Simulation summary

borophosphosilicate glass with three B and two P to 14 Si (modelled as Si28B6P4O75), reaction B-O + H2S → B-SH + H-O of one molecule with one B-O bond, at one 1.37 Å bond picked for a low transition state, with the attacked B bonded to 3 O, and the leaving O to 1 B and 1 Si at an angle of 118° to the bond, in the product / r²SCAN+rVV10 (remark: the glass is a bond-switching model; the attacked bond doesn't fully break) / Bader atomic charge Q of the attacked boron centre: 2.24 e / atoms-in-molecules (AIM) net charge of the leaving oxygen: -1.50 e / Bader charge of the molecule-derived S: -0.56 e / transferred-H Bader charge: 0.68 e